Calculated properties

According to ωB97M-V//ωB97X-D3(BJ), the gas-phase dissociation Ta(NtBu)(NEtMe)2⁻ → Ta(NEtMe)2 + NtBu⁻ (remark: not checked against measurements) has an E_diss at 0 K of 6.07 eV. According to scalar-relativistic r2SCAN, a neutral Li atom interacting with a neutral Pd atom in vacuum (lowest electronic state found, positive when Pd carries the partial positive charge) has a μ at 0.8 Å separation of -2.05 D, a μ at 0.9 Å separation of -2.75 D, a μ at 1 Å separation of -3.06 D, a μ at 1.1 Å separation of -3.06 D, a μ at 1.2 Å separation of -2.94 D and a μ at 1.3 Å separation of -2.80 D. At the r2SCAN + transition-state theory with r2SCAN vibrations level, the Ni adatom on Ni/Si-terminated fluorite NiSi2(331) (bulk-truncated surface, most stable termination) (remark: this method missed its lab check on pure metals' adatoms; a lower path may exist; this ideal face wouldn't be stable in equilibrium) shows a log10 D of the defect itself, not weighted by its concentration, in cm²/s at 300 °C across [-110] of -22.2. According to CCSD(T) with measured sublimation enthalpies and rev-vdW-DF2's formation energy of the solid, the reaction Ti(CH3)Cl3(g) + 5/2 [AlCl3]2(g) + 15/2 H2(g) → Al3Ti(s) + Al(CH3)Cl2(g) + AlCl(g) + 15 HCl(g) has a heat of reaction at 298 K (ΔH) of 18.69 eV. At the r²SCAN level, CaCu5-type LaCu5 (r²SCAN geometry) shows an a-axis ρ₀λ figure of merit in the constant-mean-free-path approximation of 13.6 ×10⁻¹⁶ Ω m², a product of bulk resistivity and electron mean free path for current along c, with constant mean free path of 6.64 ×10⁻¹⁶ Ω m² and a resistivity × mean free path (constant MFP, based on direction-averaged conductivity) of 10.1 ×10⁻¹⁶ Ω m². According to HSE06 on r2SCAN geometries, an O atom (bonded to 2 In and 1 Ga; 3.44 Å from the defect) at interstitial H (charge -1; as H on metal; nearest metals Ga at 1.6 Å, In at 2.1 Å, In at 2.7 Å, Zn at 3.3 Å and In at 3.4 Å) in amorphous InGaZnO4 (remark: such values missed their lab check; a learned potential made the glass; usually not the lowest form at this charge) has a C_Q(¹⁷O) of 5.40 MHz. According to r2SCAN-D4//ωB97X-D3(BJ), gaseous Pt(OAc)2 (name: bis(acetato)platinum) (remark: not checked against measurements) has an IP_vert of 8.54 eV, an adiabatic ionization energy (AIE) of 8.38 eV, an adiabatic electron affinity of 1.27 eV and an anion VDE of 3.16 eV. According to r2SCAN+rVV10, an unsupported (101) nanosheet comprising 6 cationic layers of t-HfO2 (P42/nmc) (indices referred to a 3.6 × 3.6 × 5.2 Å cell, clean surfaces, 2 Sm substituting for Hf and 1 O vacancy per 45 Å² surface cell, dopants in the second cation layer from the surface) (remark: not checked against measurements; the doped film is only metastable) has a solution energy (taking up bixbyite Sm2O3 and giving off monoclinic HfO2) of -0.652 eV per Sm and a vacuum-level step change ΔΔE_vac (doped minus undoped, dopant side minus opposite side) of -1.31 eV. According to LAK on r2SCAN geometries, a Ga atom (bonded to 4 O; 3.73 Å from the defect) at interstitial H (charge +1; as a hydroxyl; nearest metals In at 2.4 Å, In at 2.8 Å, Zn at 2.8 Å, In at 2.8 Å and In at 2.9 Å) in amorphous oxide with a metal composition of In:Ga:Zn = 3:1:1 (remark: such values missed their lab check; a learned potential made the glass) has a C_Q(⁷¹Ga) of 19.9 MHz. According to r2SCAN+rVV10, the band of the Si-O stretch of OH bonded to Si (mixed with the motion of the slab's own bonds; 2 modes per cell) at the reacting site before the step O-H* + SiMe3(NMe2) → O-SiMe3* + HNMe2 on OH-functionalized 4H-SiC(0001) with one group per top-layer Si atom (1.0 nm² surface cell) (remark: an idealized termination) has a minimum harmonic wavenumber among the band's modes of 852 cm⁻¹, a harmonic wavenumber of the highest mode in the band of 872 cm⁻¹, an ω_harm for an E-field along the surface normal of 872 cm⁻¹ and a harmonic wavenumber for an electric field parallel to the surface of 862 cm⁻¹. According to ωB97M-V//ωB97X-D3(BJ), the gas-phase abstraction Cu(iPr-amd) + CH3 → Cu(CH3CH(CH2)NC(CH3)NCH(CH3)CH3) + CH4 (iPr-amd: N,N'-diisopropylacetamidinate) has an Eckart tunnelling correction κ for the highest-energy TS at 100 °C of 23, an Eckart tunnelling correction κ for the highest-energy TS at 200 °C of 6.3, an Eckart tunnelling correction κ for the highest-energy TS at 300 °C of 3.4 and an Eckart tunnelling correction κ for the highest-energy TS at 400 °C of 2.4. According to ωB97M-V/SMD//B3LYP-D4 with no outer waters, the aqueous conversion of [ZrBr(OH)3(H2O)2] (distorted octahedral, singlet) to [ZrBr(OH)3(H2O)3] (pentagonal bipyramidal, singlet) (H₂O(l) used to balance the equation) (remark: not checked against measurements) has a standard free energy change ΔG° at 25 °C of 38.4 kJ/mol. At the HSE06-D3(BJ)//r2SCAN+rVV10 level, the etch step (*O)2Si(OH)2 + HCl(g) → (*O)SiCl(OH)2 + *OH (HCl breaking the Si-O back bond) on hydroxylated α-quartz SiO2(0001) with 9.7 geminal silanols per nm² (1.44 nm² supercell) (remark: r2SCAN+rVV10 missed its lab check on barriers) shows an Ea from the adsorbed state of 1.75 eV, a ΔETS (relative to the separated reactants) of 1.50 eV, an Ea,rev of 0.50 eV and an overall barrier (largest rise from any state to a later one) of 1.75 eV. At the r²SCAN level, a-In-Zn-O (In:Zn = 1:1) containing an H_i defect (q = 0, H–Zn = 1.72 and 1.87 Å, nearest O at 2.23 Å from H) (remark: a learned potential made the glass) shows a QB(H) of -0.16 e. At the DD-RSH-CAM level, an As atom occupying an O lattice site in rhombohedral BaTiO3 (R3m, rhombohedral) (remark: a further charge may be stable; this method missed its lab check) shows a highest stable charge q of 5 e and a lowest stable defect charge state of -1 e. According to rev-vdW-DF2//r2SCAN+rVV10, the reaction 1/2 Cl2(g) → Cl(surface) on Cl-covered Pt(110) at a coverage of 6.9 Cl atoms/nm², starting from the clean surface (0.87 nm² supercell) (remark: r2SCAN+rVV10 missed its lab check; its electronic state is in doubt; r2SCAN+rVV10's magnetism here may be an artefact) has a cumulative average reaction energy up to this coverage, starting from zero of -1.75 eV and a mean energy change of the reaction on going from 4.6 nm⁻² to this coverage of -1.27 eV.